DFT results

compound	symmetry	method	result	measured
antiperovskite Sr₃SnO	-	GGA-PBEsol	theoretical density 4.972 g/cm^3; avg. NN distance rNN 2.762 angstrom; a-axis length 5.102 angstrom; Sn–neighbour distance averaged over the 12 closest atoms 3.607 angstrom	density = 4.78 g/cm³ (perovskite type), a = 5.12 Å (perovskite type, X-ray diffraction)
FrRbK₂Br₂Cl₂	P2/m	r²SCAN	theoretical density 3.326 g/cm^3; avg. NN distance rNN 3.298 angstrom; a-axis length 8.285 angstrom; lattice constant b 4.733 angstrom; lattice parameter c 8.356 angstrom; conventional unit cell angle β 109.8 °	-
Ba₃BiAsS₈	P3m1	HSE	theoretical density 4.250 g/cm^3; avg. NN distance rNN 2.471 angstrom; a-axis length 6.924 angstrom; lattice parameter c 8.962 angstrom; As–neighbour distance averaged over the 4 closest atoms 2.156 angstrom; Bi–neighbour distance averaged over the 4 closest atoms 2.392 angstrom	-
Ta₈Rh	I4/mmm	r²SCAN	theoretical density 16.40 g/cm^3; avg. NN distance rNN 2.816 angstrom; a-axis length 9.713 angstrom; lattice parameter c 3.327 angstrom; Ta–neighbour distance averaged over the 14 closest atoms 3.019 angstrom	-
Tl8S2TeSe	P-1	GGA-PBEsol	theoretical density 8.554 g/cm^3; avg. NN distance rNN 2.926 angstrom; a-axis length 7.043 angstrom; lattice constant b 7.043 angstrom; lattice parameter c 8.817 angstrom; Se–neighbour distance averaged over the 6 closest atoms 3.015 angstrom	-
Cr₂Ga₂Se₅S	Cm	r2SCAN+rVV10	theoretical density 5.101 g/cm^3; avg. NN distance rNN 2.379 angstrom; a-axis length 19.18 angstrom; lattice constant b 3.745 angstrom; lattice parameter c 6.078 angstrom; conventional unit cell angle β 90.82 °	-
Ca6Cu2N4SO	I4/mmm	r²SCAN	theoretical density 3.426 g/cm^3; avg. NN distance rNN 2.177 angstrom; a-axis length 5.128 angstrom; lattice parameter c 17.39 angstrom; O–neighbour distance averaged over the 6 closest atoms 2.478 angstrom; S–neighbour distance averaged over the 6 closest atoms 2.597 angstrom	-
Ce₄Cu₃PtIn₂	Amm2	r²SCAN	theoretical density 8.756 g/cm^3; avg. NN distance rNN 2.807 angstrom; a-axis length 3.776 angstrom; lattice constant b 10.86 angstrom; lattice parameter c 10.88 angstrom; Pt–neighbour distance averaged over the 9 closest atoms 2.953 angstrom	-
Ta₅Nb₃Mn₄In₄	I4mm	r²SCAN	theoretical density 11.39 g/cm^3; avg. NN distance rNN 2.691 angstrom; a-axis length 5.902 angstrom; lattice parameter c 15.59 angstrom; Nb–neighbour distance averaged over the 4 closest atoms 2.619 angstrom; Ta–neighbour distance averaged over the 4 closest atoms 2.602 angstrom	-
Ta₃Nb₂Se₄	Cm	r²SCAN	theoretical density 10.33 g/cm^3; avg. NN distance rNN 2.638 angstrom; a-axis length 13.98 angstrom; lattice constant b 3.418 angstrom; lattice parameter c 9.865 angstrom; conventional unit cell angle β 134.6 °	-
WVMo₂Se₈	Cm	rev-vdW-DF2	theoretical density 7.258 g/cm^3; avg. NN distance rNN 2.518 angstrom; a-axis length 12.84 angstrom; lattice constant b 3.313 angstrom; lattice parameter c 11.52 angstrom; conventional unit cell angle β 98.67 °	-
Ta₃Nb₅	Im3̄m	r²SCAN	theoretical density 11.59 g/cm^3; avg. NN distance rNN 2.862 angstrom; a-axis length 6.609 angstrom; Nb–neighbour distance averaged over the 8 closest atoms 2.862 angstrom	-